According to ωB97M-V/SMD//B3LYP-D4 with no outer waters, the monocation [Y(HPO₄)(H₂O)₈]⁺ in water solution (capped square antiprismatic, singlet, ligand bound by 1 phosphoryl O, protonated at phosphoryl O; ligand, in any protonation state: phosphate) has a HOMO energy of -9.814 eV, a LUMO energy (may be a diffuse state) of 0.398 eV, a continuum solvation energy of -533.3 kJ/mol and a dipole moment (about the center of mass) of 26.40 D.